Task: estimate the HSE result for a P dopant on an As site (site 1 of 3) in Zr2CuAs4 (P-4m2) (1/16 substitution).
Answer: mean density of states in a window of roughly ±0.4 eV centred on E_F 0.185 states/eV per atom

Task: estimate the r²SCAN result for S substituting for Cl in Sr2HFCl2 (P-4m2) (1 in 16) (remark: doubtful: two programs disagree under PBEsol).
Answer: maximum spin magnetic moment on a single atom 0.677 Bohr magnetons